When V5InC2 (space group Immm) (on the lattice of V5AlC2) is calculated with HSEsol, the DOS within ~0.2 eV of EF is 0.312 states/eV per atom.
We ran DFT (LDA) on PtCo4Ni3 (space group P3m1) and found that its DOS within ~0.2 eV of EF is 1.298 states/eV per atom, its spin polarisation in the vicinity of the Fermi level is -69.49 % and its largest local spin magnetic moment μ_spin is 1.643 μB.
When V5CuOs4 (space group P4/mmm) is calculated with LDA (VWN), the DOS within ~0.2 eV of EF is 1.266 states/eV per atom.
We ran rMS-RPBEl on Ta3MoN2 (space group P3m1) (+1.5% biaxial strain in the (0001) plane) and found that its DOS within ~0.2 eV of EF is 0.500 states/eV per atom, its energy relative to the unstrained structure is 5.054 meV/atom and its mean in-plane stress (negative in compression) is 4.430 GPa.
When CuCoSe2 (space group P-4m2) is calculated with rVV10 (remark: not the ground state), the DOS within ~0.2 eV of EF is 1.087 states/eV per atom, the average electron speed at the Fermi level is 2.516 10⁵ m/s, the spin polarisation in the vicinity of the Fermi level is -31.47 %, the isotropic shear modulus μ (Hill approximation) is 15.03 GPa, the Young's modulus (Voigt–Reuss–Hill average) is 38.84 GPa and the elastic modulus C11 is 72.95 GPa.
When TaWMo2C4 (space group P3m1) (-1% biaxial strain in the (0001) plane) is calculated with revTPSS, the DOS within ~0.2 eV of EF is 0.344 states/eV per atom.
When Co4Ni3Cu (space group P2/m) (on the lattice of Co4Ni3Ag) is calculated with DFT-PBEsol, the DOS within ~0.2 eV of EF is 1.136 states/eV per atom, the spin polarisation in the vicinity of the Fermi level is -71.98 % and the largest local spin magnetic moment μ_spin is 1.745 μB.
When TaN (space group P63mc) is calculated with r²SCAN+rVV10, the DOS within ~0.2 eV of EF is 0.182 states/eV per atom.
We ran BLYP on Zr3MnAl3Si2 (space group P-62m) and found that its DOS within ~0.2 eV of EF is 0.482 states/eV per atom.
We ran HSE03 on Ba2AuCuAs2 (space group P-6m2) (at 8 GPa) and found that its DOS within ~0.2 eV of EF is 0.036 states/eV per atom.
When PdPtNiGa (space group P4/nmm) is calculated with PBEsol+SOC, the DOS within ~0.2 eV of EF is 0.829 states/eV per atom.
When Ga4PBi3 (space group P-43m) (on the lattice of Ga4AsBi3) is calculated with SCAN, the DOS within ~0.2 eV of EF is 0.091 states/eV per atom.
When YbNi2Ge2 (space group I4/mmm) (+1.5% uniaxial strain along [001]) is calculated with DFT-PBEsol, the DOS within ~0.2 eV of EF is 0.636 states/eV per atom, the energy relative to the unstrained structure is 1.274 meV/atom and the longitudinal stress in uniaxial tension (+) or compression (−) is 1.551 GPa.
We ran DFT (LDA) on Ag7Al (space group I4/mmm) and found that its DOS within ~0.2 eV of EF is 0.283 states/eV per atom.
We ran DFT (LDA) on MoCr5AlGa (space group Pmm2) and found that its DOS within ~0.2 eV of EF is 0.677 states/eV per atom.
When HfTaSi (space group P-62m) (on the lattice of HfMoSi) is calculated with optPBE-vdW, the DOS within ~0.2 eV of EF is 0.908 states/eV per atom.
When Pt4NiHg (space group P4/mmm) is calculated with DFT-PBEsol, the DOS within ~0.2 eV of EF is 0.974 states/eV per atom, the isotropic shear modulus μ (Hill approximation) is 59.94 GPa, the Young's modulus (Voigt–Reuss–Hill average) is 165.6 GPa, the elastic modulus C11 is 343.8 GPa, the elastic modulus C12 is 162.5 GPa and the elastic modulus C13 is 201.5 GPa.
When CrAl2 (space group P6/mmm) is calculated with LDA (VWN), the DOS within ~0.2 eV of EF is 0.731 states/eV per atom.
When TaV2C2 (space group Immm) (on the lattice of ZrV2C2) is calculated with DFT-r2SCAN, the DOS within ~0.2 eV of EF is 0.457 states/eV per atom.
We ran r²SCAN+rVV10 on Ag6Cu2Zn (space group Fmmm) and found that its DOS within ~0.2 eV of EF is 0.271 states/eV per atom.
We ran DFT (LDA) on B2 CoGa (at 15 GPa) and found that its DOS within ~0.2 eV of EF is 0.645 states/eV per atom and its average electron speed at the Fermi level is 2.849 10⁵ m/s.
We ran r²SCAN+SOC on VSnO2 (space group R-3m) and found that its DOS within ~0.2 eV of EF is 0.413 states/eV per atom, its largest local spin magnetic moment μ_spin is 1.798 μB and its largest absolute orbital contribution to an atom's magnetic moment is 0.033 μB.
When TiTaS2Te2 (space group P3m1) (on the lattice of ZrTaS2Te2) is calculated with rev-vdW-DF2, the DOS within ~0.2 eV of EF is 0.662 states/eV per atom.
We ran WC on HfPo (space group P63/mmc) and found that its DOS within ~0.2 eV of EF is 0.366 states/eV per atom.
We ran DFT-r2SCAN on TiMoTaC3 (space group P3m1) (-1% uniaxial strain along [0001]) and found that its DOS within ~0.2 eV of EF is 0.387 states/eV per atom, its energy relative to the unstrained structure is 1.489 meV/atom and its longitudinal stress in uniaxial tension (+) or compression (−) is -4.561 GPa.
We ran DFT-PBEsol on Sb (space group Pm-3m) and found that its DOS within ~0.2 eV of EF is 0.499 states/eV per atom and its average electron speed at the Fermi level is 15.81 10⁵ m/s.
We ran DFT (LDA) on MnCoFe2 (space group P4/mmm) (+1.5% uniaxial strain along [001]) and found that its DOS within ~0.2 eV of EF is 1.306 states/eV per atom, its average electron speed at the Fermi level is 2.278 10⁵ m/s, its spin polarisation in the vicinity of the Fermi level is -1.39 %, its largest local spin magnetic moment μ_spin is 1.996 μB, its MAE (positive for easy axis) is 0.059 meV/atom and its magnetocrystalline anisotropy energy density (positive for an easy axis) is 0.907 MJ/m³.
We ran WC+SOC on A15 Mo3Pt and found that its DOS within ~0.2 eV of EF is 0.935 states/eV per atom.
We ran vdW-DF on Ni6AlSe2 (space group I4mm) (remark: doubtful: the average over energy may be far from the value at the Fermi level itself, and can even change the other way) and found that its DOS within ~0.2 eV of EF is 0.650 states/eV per atom.
When Pd4Cu3Sn (space group I4/mmm) is calculated with DFT-PBEsol, the DOS within ~0.2 eV of EF is 0.309 states/eV per atom.
When Co3Pt2Ni (space group P3m1) (on the lattice of Ru3Pt2Ni) is calculated with optB86b-vdW, the DOS within ~0.2 eV of EF is 1.181 states/eV per atom, the spin polarisation in the vicinity of the Fermi level is -68.34 % and the largest local spin magnetic moment μ_spin is 1.951 μB.
We ran TM on Ti3HfC4 (space group Cmmm) and found that its DOS within ~0.2 eV of EF is 0.146 states/eV per atom.